First-principles data

Compound & Space group & System & Functional & Remark & Result \\
\hline
Mg5Pd (110) surface & P4/mmm, tetragonal & 9.1 Å thick film & DFT (r2SCAN) & - & computed band-gap energy 0.00 eV \\
CaAuBi & Cmc21, orthorhombic & cadmium on the gold site (CdAu), sublattice concentration 1/8 & hybrid DFT (HSE06) & - & mean density of states in a window of roughly ±0.4 eV centred on EF 0.254 states/eV per atom \\
Ge11Si & P31m, trigonal & neutral germanium vacancy (VGe) (site 2 of 5), Ge-rich case, periodic cell with 72 atoms & r2SCAN+D3(BJ)-ATM & - & E_f 2.59 eV \\
Cu7Al6 & R-3m, rhombohedral & palladium on the copper site (PdCu) (12-fold site), sublattice concentration 1/28 & SOGGA & doubtful: it includes the strain energy of another functional's geometry & substitutional energy -0.96 eV \\